Calculations on Rh₃Hf₂Y (space group P4/mmm) with DFT-LDA yield an average DOS within approximately ±0.2 eV of the Fermi level of 0.779 states/eV per atom. Calculations on SnAlBaH (space group P3m1) with PBEsol+D3(BJ) yield a calculated energy band gap of 0.68 eV. With r2SCAN meta-GGA, we obtain for HgAg₂SiSe₃Te (space group Cm) ((001) plane strained biaxially by -0.75%) a softest optical mode frequency at q = 0 (negative if unstable) of 12.33 cm^-1. With PET-OMAD-S (machine-learned potential), we obtain for Ga₅As₂Sb₃ (space group R3m) a cell volume per atom of 26.2 Å³/atom. Calculations on Li₂SiS₃ (space group Cmc2₁) (external pressure of 2 GPa) with WC yield a cell volume per atom of 18.6 Å³/atom. Calculations on Ga₂In₂Sb₃As (space group P3m1) ((0001) plane strained biaxially by -3%) with r2SCAN meta-GGA yield an average DOS within approximately ±0.2 eV of the Fermi level of 0.060 states/eV per atom, a strain energy per atom of 19.23 meV per atom and a ⟨σ∥⟩ (tension positive) of -3.537 GPa. Calculations on Ti₂HgZnO₆ (space group R3) with MACE-MPA-0 (machine-learned potential) yield a Debye characteristic temperature from elastic data of 306.7 K. Calculations on Al₃Ir₃TiHf₂Mg₃ (space group Imm2) with DFT (PBEsol) yield an arithmetic mean of the Voigt and Reuss shear moduli of 70.90 GPa, a polycrystalline Young's modulus (Hill) of 184.7 GPa, a highest Γ-point phonon frequency of the simulation cell of 385.4 cm^-1, an E_mix (ref. MgTiIrAl and MgHfIrAl, both F4̄3m) of 1.179 meV per atom, a Voigt-Reuss-Hill Poisson ratio ν_VRH of 0.302 and a longitudinal wave speed cL in a polycrystal of 5.003 km/s. Calculations on BaCo2F6 (space group P-31m) with HSE06 hybrid DFT yield a cell volume per atom of 15.8 Å³/atom. With HSE06 hybrid DFT, we obtain for ZrCo₂Ge₂ (space group I4/mmm) ((110) plane strained biaxially by -0.8%) (remark: without LO-TO splitting) a highest Γ-point phonon frequency of 356 cm^-1. Calculations on GaInHf₄O₂ (space group P6̄m2) with r2SCAN+D3(BJ) yield an average DOS within approximately ±0.2 eV of the Fermi level of 0.525 states/eV per atom. With SOGGA, we obtain for Zn₂BeS₂Se (space group I4̄m2) (remark: without LO-TO splitting) a highest Γ-point phonon frequency of 547 cm^-1. With HSE06 hybrid DFT, we obtain for Mg3Zn3S2Te4 (space group P1) a mean Mg–neighbor distance (4 nearest neighbors) of 2.688 Å. With DFT (PBEsol), we obtain for ZnLiCsTe₂ (space group I4̄m2) a me* of 0.18 m_0. With DFT (PBEsol), we obtain for PbSi₃O₈ (space group P2/m) a Debye characteristic temperature from elastic data of 726.5 K. With MACE-MPA-0+D3(BJ) (machine-learned potential), we obtain for Cd₂OS (space group I4̄2d) a cell volume per atom of 20.4 Å³/atom.